Computed values

According to harmonic transition-state theory on optB88-vdW//rev-vdW-DF2, the reaction Mo(cyclo[CCHCHCHCH])(Cp)* → Mo(Cp)* + cyclo[CCHCHCHCH]* on Mo(321) (remark: the same calculation in rev-vdW-DF2 missed its lab check on barriers) has a log10 of the forward rate constant in s⁻¹ at 200 °C of 9.2, a log10 of the forward rate constant in s⁻¹ at 300 °C of 9.9, a log10 of the forward rate constant in s⁻¹ at 400 °C of 10.3 and a log10 of the reverse rate coefficient in s⁻¹ per surface site at 300 °C, for unit coverages of the reacting species of 9.2. According to harmonic transition-state theory on r2SCAN+rVV10//rev-vdW-DF2, the reaction Ru(C2H5)Cp(CO)* → RuCp(CO)* + C2H5* on Ru(10-15) (remark: the same calculation in rev-vdW-DF2 missed its lab check on barriers; the barrier may be far too high, as the path may not begin at the reactant's lowest pose) has a log10 of the forward rate constant in s⁻¹ at 200 °C of 5.7, a log10 of the forward rate constant in s⁻¹ at 300 °C of 7.1, a log10 of the forward rate constant in s⁻¹ at 400 °C of 8.1 and a log10 of the reverse rate coefficient in s⁻¹ per surface site at 300 °C, for unit coverages of the reacting species of 0.4.